Calculated properties

Ba2Ta6O15(SeO3)2 (C2/m) by r²SCAN shifted to the HSE06 gap → onset of direct absorption at 1 per μm 4.82 eV, calculated onset above band gap 0.38 eV, onset of direct absorption at 10 per μm 5.19 eV, direct absorption at 589 nm 0.00 per μm, efficiency of an ideal solar cell 0.5 μm thick by direct absorption 0.0 %
CsPbRhF<sub>6</sub> (Imma) by r²SCAN shifted to the HSE06 gap → onset of direct absorption at 1 per μm 3.23 eV, calculated onset above band gap 0.30 eV, onset of direct absorption at 10 per μm 6.37 eV, direct absorption at 589 nm 0.00 per μm, efficiency of an ideal solar cell 0.5 μm thick by direct absorption 2.4 %
VCl<sub>3</sub> (P-1) by r²SCAN+U+rVV10 shifted to the HSE06 gap → onset of direct absorption at 1 per μm 2.88 eV, calculated onset above band gap 0.03 eV, onset of direct absorption at 10 per μm 3.12 eV, direct absorption at 589 nm 0.00 per μm, efficiency of an ideal solar cell 0.5 μm thick by direct absorption 4.2 %
C12H18N2O4 (P21) by r²SCAN+rVV10 shifted to the HSE06 gap → onset of direct absorption at 1 per μm 5.52 eV, calculated onset above band gap 0.05 eV, onset of direct absorption at 10 per μm 5.52 eV, direct absorption at 589 nm 0.00 per μm, efficiency of an ideal solar cell 0.5 μm thick by direct absorption 0.0 %